Computed values

Formula & Case & Functional & Remark & Result \\
\hline
bare W(110) & reaction [S]* + HfCp(NMe2)3 → NMe2* + [S]Hf(C5H5)(NMe2)2* (HfCp(NMe2)3 = (cyclopentadienyl)tris(dimethylamido)hafnium) at a full inhibitor layer of butanethiol (bound by BuSH → C4H9* + S* + ½ H2; 2.7 per nm²), 1.48 nm² cell & optB88-vdW//r2SCAN+rVV10 & not checked against measurements; from a constrained structure, not a true saddle & transition-state energy (relative to the separated reactants) 0.81 eV; activation barrier (from the adsorbed state) 1.95 eV \\
amorphous SiO2 with 4.1 OH per nm² & reaction [C7H17NO2Si]H* + Ru(EtCp)2 → [C7H17NO2Si]Ru(EtCp)* + EtCpH (Ru(EtCp)2 = bis(ethylcyclopentadienyl)ruthenium) at a full inhibitor layer of (3-aminopropyl)triethoxysilane (bound by APTES + H* → SiC7H18NO2* + C2H6O; 1.4 per nm²), 1.45 nm² cell & ωB97M-V//r2SCAN+rVV10 & not checked against measurements; an unconfirmed saddle; one patch of a glass that a learned potential made; the slab has a lower form & transition-state energy (relative to the separated reactants) 2.16 eV; activation barrier (from the adsorbed state) 3.14 eV \\
bare Ru(0001) & reaction [C2H5O]* + HfCl4 → Cl* + [C2H5O]HfCl3 at a full inhibitor layer of ethanol (bound by EtOH → C2H5O* + ½ H2; 5.7 per nm²), 1.57 nm² cell & r2SCAN+rVV10 & not checked against measurements; a lower path may exist; from a constrained structure, not a true saddle; the top may be a constrained point on the way into the layer & transition-state energy (relative to the separated reactants) -0.17 eV \\
a-Al$_2$O$_3$ (7.2 OH/nm²) & reaction O-H* + RuCpEt(CO)2 → O-Ru(C5H5)(CO)2* + C2H6 (RuCpEt(CO)2 = dicarbonyl(cyclopentadienyl)(ethyl)ruthenium), A = 1.11 nm² per cell & HSE06-D3(BJ)//r2SCAN+rVV10 & r2SCAN+rVV10 missed its lab check on barriers; one patch of a glass that a learned potential made; the saddle may be that of another motion; the slab has a lower form & transition-state energy (relative to the separated reactants) 0.79 eV \\
amorphous Si3N4 with 4.3 NH2 and 4.3 NH per nm² & reaction [C4H7O]H* + RuO4 → [C4H7O]ORuO2(OH)* at a full inhibitor layer of butanal (bound by butanal → C4H8O*; 0.9 per nm²), 1.16 nm² cell & optB88-vdW//r2SCAN+rVV10 & not checked against measurements; its edge-sharing tetrahedra may be unusually reactive; one patch of a glass that a learned potential made; the slab has a lower form & transition-state energy (relative to the separated reactants) -0.24 eV; activation barrier (from the adsorbed state) 0.59 eV; reaction energy (from the separated reactants to the adsorbed products) -1.84 eV \\
amorphous GeO$_2$ network & reaction Ge-O + H2 → Ge-H + H-O of one molecule with one Ge-O bond, a single typical 1.76 Å bond between the attacked Ge (bound to 4 O) and the leaving O (bound to 2 Ge, bond angle 126°) & r2SCAN on r2SCAN+rVV10 geometries & barely checked against measurements; a learned potential made the glass; probably about 0.2 eV too low, to judge by coupled cluster on molecules; reducing the cations instead may be far more favourable & transition-state energy (relative to the free gas and the empty glass) 2.11 eV; activation barrier (from the molecule's lowest state beside the bond) 2.10 eV \\